Calculated properties

PET-OMAD-S (machine-learned potential) run on Ga2AlBSb4 (space group #121) finished: elastic constant C44 = 41.41 GPa, ν_VRH = 0.274, Vickers hardness H_V from an empirical formula = 4.626 GPa, longitudinal sound speed in the polycrystalline material = 4.271 km/s, polycrystalline shear wave velocity = 2.381 km/s, Debye characteristic temperature from elastic data = 268.1 K
GFN1-xTB (tight binding) run on Ga3BP4 (space group #160), -1% uniaxial strain along [0001] finished: volume per atom = 19.9 Å3/atom
SevenNet-l3i5 (machine-learned potential) run on ordered Cd0.2Hg0.8Se0.2S0.4Te0.4 (space group #8) finished: volume per atom = 31.3 Å3/atom
r2SCAN meta-GGA run on B1 indium arsenide, -4.5% uniaxial strain along [110] finished: density of electronic states g(E) within roughly 0.2 eV on either side of the Fermi level = 0.504 states/eV per atom, average band velocity magnitude at E_F = 7.893 10⁵ m/s, stress along the uniaxial loading direction (positive for tension) = -3.912 GPa
HISS run on ScRhNiIn (space group #216) finished: volume per atom = 15.7 Å3/atom
evGW@r2SCAN run on Cs2TlPO4 (space group Imm2) finished: calculated minimum direct band gap = 6.481 eV
MACE-MPA-0 (machine-learned potential) run on Zr3Nb3Ir2 (space group #155) finished: K_0 = 180 GPa
HSE06 hybrid DFT run on Mn2Pt3 (space group I4/mmm) (remark: not the ground state) finished: density of electronic states g(E) within roughly 0.2 eV on either side of the Fermi level = 0.272 states/eV per atom, DOS spin polarization near E_F = -11.03 %, maximum atom-resolved spin moment = 4.353 μB
HSE06 hybrid DFT run on ReRh2 (space group #71) finished: E_form = -0.19 eV atom⁻¹
r2SCAN meta-GGA run on Y2ScCuAg2O6 (space group C2) finished: average electron effective mass = 0.67 m0
DFT (PBEsol) run on Sb2Al3As5 (space group I-4m2), at 3 GPa finished: minimum optical phonon frequency ω_min at the Γ point (imaginary modes negative) = -33.03 1/cm
MACE-MPA-0 (machine-learned potential) run on Zn6HfO8 (space group Fm-3m) finished: longitudinal sound speed in the polycrystalline material = 5.438 km/s, polycrystalline shear wave velocity = 2.581 km/s, Debye characteristic temperature from elastic data = 386.8 K